With HSE06, we obtain for substitutional Cu (CuGe) in alpha-germanium (at the measured lattice, charge -2, spin 1/2, about Cs symmetry, nucleus: Ge with 4 Ge at 2.45 to 2.47 Å, 5.95 Å from the atom with the most spin, mean of 2 alike) (remark: probably depends on the cell's size; sensitive to the k-mesh) a net spin on the atom (in its Voronoi cell) of 0.039 electrons, a net s spin on the atom (in its PAW sphere) of 0.004 electrons, a net p spin on the atom (in its PAW sphere) of 0.020 electrons and a net d spin on the atom (in its PAW sphere) of 0.001 electrons.
Calculations on wurtzite-type GaN with zinc substituted on 16.7% and silicon on 16.7% of the cation sites ((0001) film at -2% biaxial strain, one quasi-random Ga32Zn8Si8N48 cell, uniform polarization reversal through the layered hexagonal structure) with HSE06 on r2SCAN+rVV10 geometries yield a theoretical band gap (at the transition state) of 2.66 eV.
With PBEsol on r2SCAN+rVV10 geometries, we obtain for a shorted capacitor of polar (Pca21) HfO2 (001) between W(110) electrodes (8 cation planes thick, bcc W strained to fit the film, abrupt single-domain model, polarization counted from cubic fluorite, with 1/2 O added and 1/2 H added for each outermost cation at its top interface) (remark: not checked against measurements; such voltages were far off in lab checks, mostly with the wrong sign) a built-in voltage (top electron barrier minus bottom, at zero displacement field) of -0.03 V.
With PBEsol ΔSCF on r2SCAN+rVV10 geometries, we obtain for a C atom (in C4H12HfN2; bonded to 3 H and N; one of 4 alike) of the adsorbed product of the step O-H* + O-Hf(NMe2)3* → (O)2Hf(NMe2)2* + HNMe2 (earlier: Hf(NMe2)4 binds at O-H and loses NMe2 as HNMe2) on amorphous Ta2O5 surface at a coverage of 4.7 OH per nm² (coverage 0.79 per nm²) (remark: not checked against measurements; one small patch, and a learned potential made the glass; the surface is metastable, as it has a lower form; the product may have lower forms) a core-level C 1s binding-energy shift (relative to C bonded to 3 H and N in gaseous Hf(NMe2)4, a mean over 8 such atoms) of -0.42 eV.
With r2SCAN, we obtain for an O atom (bonded to 1 Ga and 2 Zn; 2.41 Å from the defect) at an O vacancy with one H 2.4 Å away (charge -1; as H on metal; the missing O was bonded to 1 Ga and 2 Zn; the metals nearest to the vacant site are Ga at 1.4 Å, Zn at 1.6 Å, Zn at 1.7 Å, Ga at 3.3 Å and Ga at 3.4 Å) in amorphous gallium-zinc oxide (1:1 Ga:Zn) (remark: not checked against measurements; a learned potential made the glass; metals trap two of the electrons; without the cell's charged background, about 0.2 eV higher per unit of positive charge; with the core hole its sign may differ) an initial-state O 1s binding-energy shift (relative to its element's mean in the defect-free film) of -0.41 eV and an initial-state O 1s binding-energy shift (relative to the same atom without the defect) of -0.39 eV.
Calculations on the band of the bend of OH bonded to B and Hf (the higher in wavenumber of 2 such; one mode per cell) at the reacting site after the step B-O-H* + HfCl4 → B-O-HfCl3* + HCl (earlier: BCl3 binds at O-H and loses Cl as HCl, then H2O replaces the grafted group's Cl with OH, releasing HCl (twice)) on α-cristobalite SiO2(101) with a single-silanol density of 4.9 nm⁻² (1.6 nm² cell) with r2SCAN+rVV10 (remark: the product may have lower forms) yield a share of the named motion in the band of 58 %.
With r2SCAN, we obtain for substitutional Ti on Si sites at the (114)[1-10] symmetric tilt grain boundary of C11b-MoSi2 (one solute atom per 0.81 nm²) (remark: not checked against measurements) a segregation energy from a substitutional site in bulk MoSi2 (negative if bound) (most stable site) of -1.49 eV.
With B2GP-PLYP-D3(BJ)//ωB97X-D3(BJ), we obtain for the gas-phase dissociative ionization e⁻ + ScCl2(NEt2) → ScCl2 + NEt2⁺ (rearranged) + 2 e⁻ (remark: not checked against measurements) a thermochemical threshold energy at 0 K of 9.21 eV.
With RPBE//rev-vdW-DF2, we obtain for the surface reaction CH3OH_ads → CH2OH_ads + H_ads on Mo(110) with 5.3 × 10¹⁴ cm⁻² of preadsorbed Cl (1.12 nm² cell) (remark: the layer rearranges into a higher form than its reference, and a lower one may exist; the barrier may be too high, as the path starts above the reactants' lowest state) a reverse activation barrier from the separately adsorbed products of 0.88 eV.
With HISS, we obtain for the Si dangling bond backed by N_2O, with added F, in the interface region of Si2N2O on a Si(001) substrate (3.5 Å into the amorphous Si2N2O from interface 1) (remark: one site in one model; the site was built around H, so may be tight; a lower structure may be missing; not checked against measurements) a passivation reaction energy (negative if exothermic) exchanging atoms with F2 molecules (Fermi level at mid-gap of Si) of -6.10 eV and a passivation reaction energy (negative if exothermic) from HF, releasing 1/2 H2 (Fermi level at mid-gap of Si) of -3.06 eV.
With PBEsol on r2SCAN geometries, we obtain for Nb on Ru's site in amorphous Ru50Zr50 (mean over sites) (remark: not checked against measurements; a learned potential made the glass; some hops differ from the host atom's; sites were chosen for an easy hop of the host's atom) a binding energy to a neighbouring Ru vacancy (positive if they attract) of -0.32 eV.
With RPBE on r2SCAN geometries, we obtain for Sn diffusion by exchange with a vacancy in TaC (tantalum monocarbide) in Fm-3m, no. 225 (on Ta's site, paired with a vacancy of Ta) (remark: not checked against measurements; activation energies built on it missed their lab check) a migration barrier (in all three dimensions) of 5.01 eV and a top of the highest hop in which the guest moves (above the lowest guest-vacancy pair) of 1.83 eV.
With G0W0@ωB97X-D3(BJ)//ωB97X-D3(BJ), we obtain for gaseous RhMeF (name: fluoro(methyl)rhodium) (remark: not checked against measurements) a binding energy of occupied level 7 (counted from the highest, with levels of like energy grouped) of 11.9 eV, a binding energy of occupied level 8 (counted from the highest, with levels of like energy grouped) of 13.0 eV, a binding energy of occupied level 9 (counted from the highest, with levels of like energy grouped) of 13.2 eV, a binding energy of occupied level 10 (counted from the highest, with levels of like energy grouped) of 13.5 eV, a binding energy of occupied level 11 (counted from the highest, with levels of like energy grouped) of 13.8 eV and a binding energy of occupied level 12 (counted from the highest, with levels of like energy grouped) of 14.7 eV.
With HSE06-D3(BJ)//r2SCAN+rVV10, we obtain for the reaction N-SiH2(SiH3)* + NH3 → N-SiH2(NH2)* + SiH4 (co-reactant's ligand exchange; following N-H* + Si3H8 → N-SiH2(SiH3)* + SiH4; the grafted Si is bonded to one NH of the surface) on (0001) surface of β-Si3N4 covered with NH2 (6.0 nm⁻²) and NH (6.0 nm⁻²) (1.50 nm² cell) (remark: not checked against measurements) an adsorption energy before reaction (negative if bound) of -0.34 eV, a reaction energy (from the separated reactants to the separated products) of -0.42 eV, a reaction energy (from the separated reactants to the adsorbed products, before desorption) of -0.67 eV and a desorption energy of the gaseous product of 0.26 eV.
With HSE06 ΔSCF, we obtain for an added F atom (bonded to 2 Ga at 1.93 to 1.99 Å with an angle of 102°; 2.2 Å into the amorphous InGa3Zn2O8 from the interface) at an O vacancy with added 2 F (charge 0; 2.4 Å into the amorphous InGa3Zn2O8 from the interface) in a stack of amorphous HfO2 on amorphous InGa3Zn2O8 (remark: atoms' shifts narrowly missed their lab check; one small model of the interface) a core-level F 1s binding energy (from the valence band maximum of amorphous InGa3Zn2O8, calibrated to one measured line) of 682.32 eV.
With PBE0-D3(BJ)//ωB97X-D3(BJ), we obtain for gaseous W(CO)5(SMe2) (name: pentacarbonyl(dimethyl sulfide)tungsten) (remark: not checked against measurements) a vertical ionization energy of 7.66 eV, an adiabatic ionization energy of 7.51 eV, a vertical electron affinity of 0.41 eV, an adiabatic electron affinity (the anion is in loosely held pieces) of 0.86 eV and an anion vertical detachment energy (the anion is in loosely held pieces) of 2.59 eV.
With RPBE on rescaled PBEsol geometries, we obtain for the solute Al on the (111) surface of Ir (iridium) in Fm-3m, no. 225 (unreconstructed, with the B step (close-packed, with a triangular microfacet), on the vicinal (332) surface with terraces 12.5 Å wide, one Al per 8.1 Å of step, relative to Al in place of a top-layer Ir atom in the terrace's middle) (remark: not checked against measurements) a site energy (in place of a step-edge Ir atom) of -0.37 eV, a site energy (in place of a top-layer Ir atom at the step's foot) of 0.32 eV, a site energy (attached to the step as an adatom, with the extra Ir atom at the bulk's energy) of 0.10 eV and a site energy (as an adatom on the terrace, with the extra Ir atom at the bulk's energy) of 0.84 eV.
With LAK on r2SCAN geometries, we obtain for an O atom (bonded to 3 Ga and 1 Zn; 3.98 Å from the defect) at an O vacancy holding two H (charge 0; as two H on metals; the missing O was bonded to 3 Ga; nearest metals Ga at 1.7 Å, Ga at 1.9 Å, Ga at 2.3 Å, Ga at 3.3 Å and Ga at 3.4 Å) in amorphous gallium-zinc oxide (5:1 Ga:Zn) (remark: such values missed their lab check; a learned potential made the glass) a quadrupole coupling C_Q of ¹⁷O of -3.14 MHz.
Calculations on an excess Mo atom in non-crystalline As2Se3 (charge +5, Fermi level at mid-gap, mean over cells' lowest sites) with PBEsol on r2SCAN geometries (remark: not checked against measurements; a learned potential made the glass; the guest binds to a flaw of the glass in some cells) yield a solution energy (against bulk Mo) of 3.17 eV and a solution energy (against a free Mo atom) of -3.94 eV.
Calculations on a Zn atom (bonded to 4 O; 3.84 Å from the defect) at an O vacancy holding two H (charge 0; as two H on metals; the missing O was bonded to 1 Ga and 3 Zn; nearest metals Ga at 1.7 Å, Zn at 2.2 Å, Zn at 2.4 Å, Zn at 2.5 Å and Zn at 3.3 Å) in amorphous gallium-zinc oxide (1:2 Ga:Zn) with r2SCAN (remark: not checked against measurements; a learned potential made the glass; includes a lasting rearrangement of the glass; with the core hole its sign may differ) yield an initial-state Zn 1s binding-energy shift (relative to its element's mean in the defect-free film) of 0.07 eV and an initial-state Zn 1s binding-energy shift (relative to the same atom without the defect) of -0.03 eV.
With r2SCAN+rVV10, we obtain for Be+Hf co-substituted GaN in the zinc blende structure (cation site fractions: Be 8.33%, Hf 8.33%) (stress-free, one quasi-random Ga40Be4Hf4N48 cell) an effective coordination number of N of 4.0 and a mean bond length of N of 1.941 Å.
With r2SCAN, we obtain for an O atom (bonded to 2 In and 2 Zn; to 2 In and 3 Zn without the defect; 3.41 Å from the defect) at an O vacancy holding two H (charge 0; as two H on metals; the missing O was bonded to 2 In and 2 Zn; nearest metals In at 2.1 Å, Zn at 2.2 Å, Zn at 2.4 Å, In at 2.8 Å and Zn at 3.0 Å) in amorphous indium-zinc oxide (1:2 In:Zn) (remark: such values missed their lab check; a learned potential made the glass; includes a lasting rearrangement of the glass) a quadrupole coupling C_Q of ¹⁷O of 1.71 MHz and a field-gradient asymmetry η of 0.37.
Calculations on orthorhombic antipolar ZrO2 (space group No. 61, Pbca) containing beryllium on 3.12% of its cation sites and charge-balancing oxygen vacancies on 1.56% of its O sites (clamped to the polar phase's (111) plane at 0% biaxial strain, in its own lowest orientation, one quasi-random Zr31BeO63 cell) with r2SCAN+rVV10 (remark: not checked against measurements) yield an energy relative to the polar Pca21 film of -8.1 meV per formula unit.
Calculations on an ordered monolayer of the amine C4H11N (R-NH2 → RNH2*, R = butyl) on pristine Pd(111) (5.09 molecules per nm², 1 per cell) with optB88-vdW on rev-vdW-DF2 geometries (remark: not checked against measurements; r2SCAN+rVV10's magnetism here may be an artefact; noisy by about 0.05 eV) yield a work function of the uncoated surface of 5.59 eV.